{"compound": "Al1 Ga5 Sb6", "space_group": "No. 156", "method": "r²SCAN", "volume [Å³ per atom]": 29.0}
{"compound": "Ge3 Mn1 S2 Se2", "space_group": "No. 44", "system": "under biaxial strain of -3% in the (001) plane", "method": "MACE-MPA-0 (machine-learned potential)", "volume [Å³ per atom]": 20.0}
{"compound": "O4 Si1 Sn1", "space_group": "No. 65", "method": "PET-MAD-S 1.6 (machine-learned potential)", "volume [Å³ per atom]": 9.9}
{"compound": "As3Se2S", "space_group": "P-3m1", "system": "at 10 GPa", "method": "PBE+D3(BJ)", "volume [Å³ per atom]": 17.8}